Simulation summary

r2SCAN meta-GGA gives the tetragonal polymorph of ZrO2 (P42/nmc) with 12.5% of its cation sites taken by Gd and 12.5% by Ta (stress-free, one quasi-random Zr24Gd4Ta4O64 cell) (remark: the same calculation in r2SCAN+rVV10 missed its lab check) an average low-frequency dielectric constant at constant strain of 40.2, a lowest principal low-frequency permittivity at constant strain, electronic plus ionic of 23.9, a middle eigenvalue of the static dielectric tensor at fixed strain of 48.2 and a largest principal static dielectric constant at fixed strain of 48.5.
PBEsol on HSE06 geometries gives an Al vacancy next to an O vacancy (V_Al–V_O) in theta-Al2O3 (C2/m, monoclinic) (charge -2, spin 1/2, on the Al site with 4 O at a mean 1.77 Å and the O site with 3 Al at a mean 1.83 Å, about Cs symmetry, nucleus: Al with 6 O at 1.84 to 1.96 Å, part of the defect, 4.75 Å from the atom with the most spin) (remark: the isotropic part lacks core polarization) an isotropic ²⁷Al HFCC of -0.45 MHz and a b(²⁷Al) = (A∥ − A_iso)/2 of 0.27 MHz.
r2SCAN+rVV10 gives one Cr adatom on free-standing monolayer h-BN carrying a single Stone-Wales defect (where it lands from below) (remark: the atom heals the defect) a Bader partial charge of chromium of 0.24 e, a Hirshfeld magnetic moment of Cr of 5.40 μB, a total magnetisation of 6 μB and a d_min(Cr–B) of 2.48 Å.
ωB97M-V//r2SCAN+rVV10 predicts that the etch step (*O)3Si(CH3) + HF(g) + H2O(g) → (*O)3SiF + CH4(g) + H2O(g) (HF replacing CH3, with H2O as the proton's relay) on amorphous SiO2 with 4.1 Si-CH3 per nm² (at a site where one Si atom starts bonded to O at 1.62, O at 1.64, O at 1.67, C at 1.85 Å, 1.45 nm² cell) (remark: r2SCAN+rVV10 missed its lab check on barriers; a lower path may exist; may include the release of crowding strain; one patch of a glass that a learned potential made; one site of one small amorphous model) has an intrinsic activation energy (relative to the adsorbed reactant) of 2.41 eV, a saddle-point energy relative to the separated reactants of 1.47 eV and a reverse barrier from the adsorbed products of 3.48 eV.
r2SCAN meta-GGA gives a Ga atom (neighbours O at 1.87, 1.91 and 1.92 Å; H at 2.16 Å; nearest metal Ga at 2.81 Å; 1.84 Å from the defect) with the most spin in its sphere at an O vacancy holding one H (charge 0; as H on metal; the missing O was bonded to 3 Ga; nearest metals Ga at 1.8 Å, Ga at 1.9 Å, Ga at 2.1 Å, Ga at 3.1 Å and Ga at 3.3 Å) in amorphous Ga2O3 (remark: a learned potential made the glass; this form is never the stable one in HSE06) a s-orbital spin population in the atom's PAW sphere of 0.119 electrons, a p component of the local spin magnetization in the PAW sphere of 0.084 electrons and a net spin of d character in the atom's projector augmented-wave sphere of 0.003 electrons.
r2SCAN meta-GGA predicts that an O atom (bonded to 3 In and 1 Zn; 3.04 Å from the defect) at an O vacancy holding two H (charge 0; as two H on metals; the missing O was bonded to 2 In and 1 Zn; nearest metals In at 2.0 Å, In at 2.4 Å, Zn at 3.2 Å, Ga at 3.3 Å and Ga at 3.6 Å) in InGaZnO4 in the amorphous state (remark: not checked against measurements; a learned potential made the glass; with the core hole its sign may differ) has an initial-state O 1s binding energy relative to the average for oxygen in the defect-free film of 0.32 eV and a defect-induced initial-state shift in the O 1s binding energy of the same atom of -0.09 eV.
rev-vdW-DF2 predicts that the reaction cyclo[CCCHCHCHCH]* → CCHCHCHCHC* on Ru/Si-terminated CsCl-type RuSi(110) has a C···C distance in the TS, breaking bond of 2.04 Å, an absolute value of the transition-state imaginary frequency, frozen slab of 388 1/cm, a net Bader charge of the adsorbate at the transition state of -1.75 e and an E_ZPE(TS) − E_ZPE(IS) of -0.08 eV.
LC-ωPBE-D3(BJ)/SMD//B3LYP-D4 with no outer waters gives the aqueous conversion of [Fe(C6H4NO2)(H2O)4]²⁺ (octahedral, sextet, ligand bound by 1 carboxyl O and 1 ring N) to [Fe(C6H5NO2)(OH)(H2O)3]²⁺ (octahedral, sextet, ligand bound by 2 carboxyl O, protonated at ring N) (balanced by liquid water; ligand, in any protonation state: picolinate) (remark: not checked against measurements) a ΔG°(25 °C) of 20.5 kJ/mol.
PBEsol ΔSCF on HSE06 geometries predicts that a Hf atom (bonded to 6 O at 2.01 to 2.46 Å; 6.0 Å into the amorphous HfO2 from the interface) in a stack of bilayer of a-HfO2 on top of a-SiO2 (remark: atoms' shifts narrowly missed their lab check; one small model of the interface; the frozen core made Hf's shifts 21% too large in test molecules) has a Hf 4f CLS vs. mean BE inside a-HfO2 of 0.17 eV, a ΔEB(Hf 4f, initial state) relative to the amorphous HfO2 interior mean of 0.20 eV and a final-state (relaxation) component of the Hf 4f chemical shift referenced to the mean peak position inside the amorphous HfO2 of -0.03 eV.
ωB97X-D3(BJ) predicts that the gas-phase protolysis IrCp(CO)2 + HCl → IrCl(CO)2 + CpH has a new Ir–Cl bond length in the first product of 2.23 Å, a Mayer bond order of the new Ir-Cl bond in the first product of 0.98, a Hirshfeld partial charge on the Ir atom of the first product of 0.11 e, a length of the newly formed H–C bond in the second product of 1.11 Å and a Mayer bond order (MBO) of the newly formed H–C bond in the second product of 0.92.
r2SCAN+rVV10 on rescaled rev-vdW-DF2 geometries predicts that H out-diffusion at the Si-terminated C54-TiSi2(111) surface (axes a < b < c, the most weakly bound atom of an adsorbed layer of 10.3 H atoms/nm² (7 per cell), with the others left on the surface, from its most stable site 2.15 to 4.3 Å deep to that up to 2.15 Å deep) (remark: not checked against measurements; the clean surface is partly reconstructed; the shallow and deep sites lie at nearly one depth; the layer reconstructs the surface, and other reconstructions may be lower) has an overall barrier height excluding zero-point energy of 0.11 eV.
HSE06+rVV10 on r2SCAN+rVV10 geometries gives isolated Ta atom on free-standing monolayer h-BN with a four-atom hole (one N and its 3 neighbours) passivated by one H on each of its 6 rim atoms (remark: the same calculation in r2SCAN+rVV10 missed its lab check; a lower state that displaces an atom of the sheet isn't counted) an E_bind at the most favourable binding site, free-atom reference, positive when bound of 0.97 eV and an energy at the global minimum site vs. adatom on the pristine sheet of -0.28 eV.
LAK on r2SCAN geometries gives an In atom (bonded to 4 O; to 5 O without the defect; 3.24 Å from the defect) at interstitial H (charge +1; as a hydroxyl; nearest metals In at 2.4 Å, Ga at 2.7 Å, In at 2.7 Å, In at 2.8 Å and In at 2.9 Å) in a-In-Ga-O (cation ratio In:Ga = 3:1) (remark: such values missed their lab check, which had only other elements; a learned potential made the glass; the sign means little, as η is near 1) a nuclear quadrupole interaction constant C_Q(¹¹⁵In) of -248 MHz.
HSE06 hybrid DFT gives a peroxide O-O bond arising from self-trapping of holes (net charge +2) in amorphous In-Ga-Zn-O with [In]:[Ga]:[Zn] = 2:1:1 (on atoms within a few Å of an O site at the top of the valence band, originally bonded to Ga at 1.94 Å, Zn at 1.95 Å, In at 2.06 Å) (remark: a learned potential made the glass; not checked against measurements, and a related check on crystals missed; one site in one model) a (+2/0) thermodynamic transition level below the conduction band edge of 1.37 eV and a (+2/0) thermodynamic transition level above the valence band edge of 1.08 eV.
r2SCAN meta-GGA predicts that an O atom (neighbours Zn at 1.84 Å (which has 3 O), Zn at 1.94 Å (4 O), Zn at 1.95 Å (4 O); 2.95 Å from the defect) at an O vacancy (charge +1; the missing O was bonded to 1 Ga and 3 Zn; nearest metals Ga at 1.7 Å, Zn at 1.7 Å, Zn at 2.2 Å, Zn at 2.6 Å and Zn at 2.9 Å) in In-Ga-Zn oxide (amorphous, 1:1:4 metal atomic ratio) (remark: not checked against measurements; a learned potential made the glass; this form is never the stable one in HSE06) has an isotropic component of the ¹⁷O hyperfine tensor of -20.8 MHz, a smallest-magnitude principal value of the ¹⁷O hyperfine tensor of -6.2 MHz, a principal ¹⁷O hyperfine coupling constant of intermediate magnitude of -6.5 MHz and a ¹⁷O hyperfine principal value (largest in magnitude) of -49.6 MHz.
HISS predicts that a vacancy of In in bixbyite In2O3 (Ia-3) (on the In site with 6 O neighbours at a mean 2.19 Å, net spin 2 μB at charge +1 and 1 μB at charge 0) (remark: the same atoms are lower as another defect; the host also self-traps holes; such barriers missed their lab check, and real ones can be far lower) has a Marcus hole-capture barrier, q = 0 of 0.00 eV.
rev-vdW-DF2 gives the reaction CH3N(CH3)CH2C* → CH3N(CH3)CHC* + H* on Al/Ni-terminated NiAl(110) (remark: this method missed its lab check) an activation energy (Ea) relative to the adsorbed reactant state of 0.76 eV.
RPBE//rev-vdW-DF2 predicts that CH3N(CH3)CH2CN(CH)CH3 adsorbed on the Al/Co-terminated CoAl(110) surface (remark: the same calculation in rev-vdW-DF2 missed its lab check) has a formation energy relative to CH4(g), NH3(g) and H2(g) of 8.41 eV.
transition-state theory on r2SCAN-D4//PBE0-D3(BJ) gives the gas-phase reaction Hf(NMe2)3(OiPr) → Hf(NMe2)3(OH) + propene (remark: not checked against measurements) a log10 of the first-order rate coefficient at the high-pressure limit, in s⁻¹, at 200 °C of -14.2, a log10 of the first-order rate coefficient at the high-pressure limit, in s⁻¹, at 300 °C of -9.3 and a log10 of the first-order rate coefficient at the high-pressure limit, in s⁻¹, at 400 °C of -5.9.
r2SCAN meta-GGA predicts that an O atom (bonded to 1 In and 2 Ga at 1.84 to 2.31 Å) in In-Ga-Zn oxide (amorphous, 4:2:3 metal atomic ratio) (defect-free, quenched sample 2) (remark: such values missed their lab check; a learned potential made the glass) has an oxygen-17 quadrupolar coupling C_Q of 5.76 MHz and an asymmetry parameter of the nuclear quadrupole interaction of 0.66.
LAK on r2SCAN geometries predicts that a Zn atom (with a share of the trapped electrons; neighbours O at 1.98, 2.04 and 2.08 Å; nearest metal Zn at 2.71 Å; 1.64 Å from the defect) at an O vacancy (charge 0; the missing O was bonded to 1 In and 2 Zn; nearest metals Zn at 1.6 Å, Zn at 1.7 Å, In at 1.9 Å, Zn at 3.0 Å and Zn at 3.0 Å) in In-Ga-Zn oxide (amorphous, 1:3:6 metal atomic ratio) (remark: such values missed their lab check; a learned potential made the glass) has a ⁶⁷Zn quadrupole coupling C_Q (eQV_zz/h) of 13.2 MHz and an asymmetry parameter of the nuclear quadrupole interaction of 0.74.
PW6B95-D3(BJ)//ωB97X-D3(BJ) predicts that the gas-phase silylation Cu(iPr-amd) + Si2H6 → Cu(SiH3) + SiH3N(C(CH3)(NCH(CH3)2))(CH(CH3)2) (iPr-amd: N,N'-diisopropylacetamidinate) (remark: not checked against measurements) has a H(products) − H(reactants) at 298 K of -54.5 kJ/mol.
rev-vdW-DF2 predicts that Cp adsorbed on Si-terminated CoSi2(111) (remark: this method missed its lab check) has a ΔE_form (ref. CH4(g) and H2(g)) of 5.40 eV.
CCSD(T)//ωB97X-D3(BJ) predicts that the gas-phase dissociative electron attachment e⁻ + Ru(OMe)2 → Ru(OMe) + OCH3⁻ (remark: not checked against measurements) has a thermochemical reaction threshold ΔE(0 K) of 2.08 eV.